[transition-state theory on ωB97M-V//r2SCAN+rVV10] amorphous Al2O3 with 7.2 OH per nm², carrying the product of O-H* + Ru(EtCp)(dmpd) → O-Ru(EtCp)* + Hdmpd, reaction Ru(EtCp)* + H2 → RuH(EtCp)* + H* (with that H on an atom that held the fragment), 1.11 nm² cell, gas at 10 Pa (remark: not checked against measurements; a bond of the adsorbed molecule is much longer than in the gas; one patch of a glass that a learned potential made; the slab has a lower form): Arrhenius activation energy of the reaction from the adsorbed state (250 °C) = 0.99 eV, log10 of the rate constant of the reaction from the adsorbed state in s⁻¹ (250 °C) = 3.5, log10 of the forward rate per site in s⁻¹, ignoring the reverse reaction (250 °C) = -5.9
[transition-state theory on optB88-vdW//r2SCAN+rVV10] a-SiO2 slab with 4.1 surface OH per nm², reaction O-H* + Cu(dmap)2 → O-Cu(dmap)* + Hdmap (Cu(dmap)2 = bis(1-dimethylamino-2-propoxo)copper) at a full inhibitor layer of (dimethylamino)trimethylsilane (bound by SiMe3(NMe2) + H* → SiC3H9* + C2H7N; 2.8 per nm²), 1.45 nm² surface unit cell, gas-phase pressure of 10 Pa (remark: not checked against measurements; crowded by its periodic images; one patch of a glass that a learned potential made; the slab has a lower form; with estimated vibrations): Arrhenius activation energy of the reaction from the adsorbed state (250 °C) = 1.91 eV, log10 of the rate constant of the reaction from the adsorbed state in s⁻¹ (250 °C) = -8.5